DFT results

orthorhombic Si2N2O(110) on cubic ScN(100) / r²SCAN+rVV10 / work of separation 1.70 J/m2 / shortest interatomic distance across the interface 1.79 Å / potential step due to the interface dipole 2.34 eV
monolayer WSSe (S side down) on Pd(110) / r²SCAN+rVV10 with HSE06 band edges (remark: this method failed a lab check: a barrier's change between two contacts, against spectra) / n-type barrier height 0.892 eV / p-type barrier height 1.038 eV
RuAl(110) on MoB2(01−12) (rhombohedral MoB2 structure) / r²SCAN+rVV10 / work of separation 3.70 J/m2 / interfacial work of adhesion (bounded above by 2γ of the metal) 3.70 J/m2 / contact angle 68 ° / interfacial distance 1.84 Å
hexagonal TiSe(10-10) contact on cubic BAs(100) / r²SCAN+rVV10 with HSE06 band edges (remark: this method failed a lab check: a barrier's change between two metals on one substrate) / n-type barrier height 1.68 eV / p-type barrier height 0.07 eV
Al(111) on MgO(001) (rock salt structure) / r²SCAN+rVV10 with HSE06 band edges / n-type barrier height 2.64 eV
I-42d MgGeAs2(110) on I-42d AgInS2(110) / r²SCAN+rVV10 with dielectric-dependent hybrid r²SCAN band edges (remark: not checked against measurements) / hole barrier from the film into the substrate 0.73 eV / electron barrier from the substrate into the film 0.66 eV
tetragonal CuAlSe2(110) on monoclinic PbTi3O7(100) / r²SCAN+rVV10 / work of separation 0.92 J/m2 / shortest interatomic distance across the interface 1.73 Å / potential step due to the interface dipole 1.19 eV
Amm2 BaTiO3(100) on I-43m Ca4Al6O13(100) / r²SCAN+rVV10 / work of separation 1.61 J/m2 / shortest interatomic distance across the interface 1.81 Å
β-Ga2O3(001) covered by CoZn13 / r²SCAN with HSE06 band edges (remark: this method failed its lab check) / n-type barrier height 0.86 eV / p-type barrier height 3.32 eV
cubic BaF2(111) on cubic SiGe(110) / r²SCAN+rVV10 with HSE06 band edges / hole barrier from the film into the substrate -5.39 eV / electron barrier from the substrate into the film 2.44 eV
Sb(0001) coating on TiO2-terminated SrTiO3(001) / r²SCAN+rVV10 with HSE06 band edges / n-type barrier height 1.13 eV
P-62m Pd2Si(0001) on P63/mmc InGaO3(0001) / r²SCAN+rVV10 (remark: this method failed a lab check: work of separation) / work of separation 1.68 J/m2
α-Ga2O3(0001) covered by YZn / r²SCAN / γ_int -6.27 J/m2
Al3Sc(111) coating on AlN(11−20) / r²SCAN+rVV10 (remark: this method failed its lab check) / work of separation 1.93 J/m2 / interfacial work of adhesion (bounded above by 2γ of the metal) 1.93 J/m2 / contact angle 74 °
tetragonal ZnSnP2(101) on tetragonal ZnSnAs2(101), lattice match 3 / HSE (remark: not checked against measurements) / hole barrier from the film into the substrate -0.46 eV / electron barrier from the substrate into the film 0.60 eV
tetragonal ZnGeAs2(110) on tetragonal AgInS2(110) / r²SCAN+rVV10 with HSE06 band edges (remark: not checked against measurements) / hole barrier from the film into the substrate 0.98 eV / electron barrier from the substrate into the film 0.55 eV